| Compound | Space group | Functional | Real part ε_1 of the complex permittivity for 633 nm light | Imaginary relative permittivity (2nk) at 633 nm |
|---|---|---|---|---|
| RuPt₂Al₄ | R-3m | DFT-r2SCAN | 6.5 | 13 |
| BaCuS₂ | P4/nmm | DFT-r2SCAN | 1.9 | 1.7 |
| ScPt₉Ga₂ | P4/mmm | DFT-r2SCAN | 15 | 27 |
| Zr₂Zn₃Ga₃ | Pmmm | DFT-r2SCAN | 14 | 18 |
| Ba₃Pd₂Sb₃ | Cmcm | r2SCAN+rVV10 | 7.1 | 12 |
| MgNiPdAl | F-43m | DFT-r2SCAN | -4.6 | 8.1 |
| Ca₃Au₃Zn₈ | Immm | DFT-r2SCAN | -13 | 16 |
| Sc6InS4 | Cmcm | DFT-r2SCAN | -5.7 | 12 |
| Ni₉AlAs₂ | P4/mmm | DFT-r2SCAN | -17 | 29 |
| Hf₃Zn₂Ga₄ | C2/m | DFT-r2SCAN | 5.4 | 21 |
| Ca₂Ga₃Al₂ | C2/m | DFT-r2SCAN | -0.51 | 27 |
| TaS2 | R-3m | r2SCAN+rVV10 | -1.5 | 7.9 |